[BLYP] wakefieldite (O4VY) (remark: of the electrons alone, at long wavelengths): optical refractive index = 2.03, birefringence magnitude = 0.209 [experimental value: refractive index = 1.98 (zircon type, at 589 nm, synthetic), size of the birefringence = 0.2225 (single crystal, at 633 nm, 298 K)]
[HSE06 hybrid DFT] monoclinic Ba2O7Si2Zn (C2/c) (remark: of the electrons alone, at long wavelengths): optical refractive index = 1.69, birefringence magnitude = 0.0231